Compound  Space group  Functional  Isotropic shear modulus μ (Hill approximation) [GPa]  Polycrystalline Young's modulus (Hill) [GPa]  Elastic modulus C11 [GPa]  Elastic modulus C12 [GPa]  Elastic modulus C13 [GPa]  Elastic modulus C33 [GPa]
PdCu6Ge  P-6m2, no. 187  MACE-MPA-0 (machine-learned potential)  37.96  103.8  187.7  115.8  90.24  207.5